DFT results

* substitutional La impurity (Ge or Si site) at the SiO2/Si0.5Ge0.5(001) interface, 1.62×10¹⁴ per cm²: r²SCAN (remark: includes band bending; a lone dopant may differ; an idealized interface; this method failed its lab check) potential step from the dopant (rise of SiO2's bands against Si0.5Ge0.5's) -0.70 eV
* Ti5Te4 on top of β-Ga2O3(001): r2SCAN with HSE06 band edges (remark: this method failed its lab check) electron barrier 0.06 eV, hole barrier 4.12 eV
* P-4m2 InGaSb2(001) [zincblende (100)] with a C2/m Ni3Sn4(001) overlayer: r2SCAN+rVV10 shortest distance across 2.34 Å, interface dipole 0.03 eV
* P4/nmm NdSF(001) on I4/mcm AgAuF4(100): r2SCAN+rVV10 with HSE06 band edges (remark: 4f levels left out) valence offset (film less substrate) 0.16 eV, conduction offset (film less substrate) -0.08 eV
* F-43m ZnSe(110) with a Pm-3m TmAu(110) overlayer: r2SCAN+rVV10 shortest distance across 2.52 Å, interface dipole -0.81 eV
* I-42d CuAlTe2(110)/Fd-3m La2Hf2O7(110) heterojunction: r2SCAN+rVV10 with HSE06 band edges valence offset (film less substrate) 2.52 eV, conduction offset (film less substrate) -1.27 eV
* I-43d Bi4Ge3O12(100)/Fm-3m Rb2TeCl6(100) heterojunction: r2SCAN+rVV10 with HSE06 band edges valence offset (film less substrate) -1.28 eV
* Y(0001) on GaN(10−10) (wurtzite structure): r2SCAN+rVV10 with HSE06 band edges electron barrier 0.55 eV